{"compound": "CdSnAsSb", "space_group": "Cc", "system": "(010) surface, 13.4 Å film", "method": "r2SCAN+D3(BJ)-ATM", "ionization potential [eV]": 5.0}
{"compound": "AlSe", "space_group": "P6₃mc, no. 186", "system": "As at the Se position (AsSe) (site 4 of 4), 1 in 24", "method": "DFT (LDA)", "remark": "doubtful: it includes the strain energy of another functional's geometry", "substitution energy [eV]": 1.8}
{"compound": "Sc₂Zr₃C₄", "space_group": "C2/m, no. 12", "system": "(001) facet, 14.1 Å film", "method": "DFT-HSE06", "remark": "doubtful: it includes the strain energy of another functional's geometry", "surface energy [J/m²]": 1.5}
{"compound": "LuNbO₄", "space_group": "C2/m, no. 12", "system": "(001) facet, 6.7 Å film", "method": "vdW-DF-cx", "electron affinity [eV]": 3.3}
{"compound": "SrNiGe₃", "space_group": "I4mm, no. 107", "method": "rev-vdW-DF2", "density of states within about 0.4 eV of the Fermi level [states/eV per atom]": 0.337}
{"compound": "post-perovskite MgGeO3", "space_group": "Cmcm", "system": "In substituting for Ge, 25% In", "method": "WC", "net spin moment of the cell [μB]": 1, "largest spin moment on one atom [μB]": 0.200}
{"compound": "Ga₅Al₃N₄P₄", "space_group": "R3m, no. 160", "system": "C at the N position (CN) (site 2 of 4), 1 in 12", "method": "PET-OMat-S+D3(BJ) (machine-learned potential)", "substitution energy [eV]": 2.5}
{"compound": "open-framework Si (Si24)", "space_group": "Cmcm, no. 63", "system": "Mg on a lattice site (MgSi) (site 3 of 3), 1 in 60", "method": "DFT-HSE06", "largest spin moment on one atom [μB]": 0.000}
{"compound": "Mg₂CdTeO₆", "space_group": "R3, no. 146", "system": "neutral vacancy on the Te sublattice (VTe), 40-atom cell", "method": "TM", "calculated widest gap near the Fermi level [eV]": 1.194, "calculated gap between filled and empty levels [eV]": 0.430}
{"compound": "Zr₂CoNi₉", "space_group": "P4/mmm, no. 123", "system": "neutral vacancy on the Co sublattice (VCo), 48-atom cell", "method": "DFT-PBEsol", "density of states within about 0.4 eV of the Fermi level [states/eV per atom]": 0.781, "spin polarisation near the Fermi level [%]": -50.31, "net spin moment of the cell [μB]": 14.04, "largest spin moment on one atom [μB]": 2.037}
{"compound": "Hg₂ZnS₃", "space_group": "Cmc2₁, no. 36", "system": "(100) facet, 12.1 Å film", "method": "r2SCAN+D3(BJ)", "ionization potential [eV]": 6.0}
{"compound": "Lu4Se3S", "space_group": "Pm-3m", "method": "DFT-HSE06", "bulk modulus [GPa]": 95}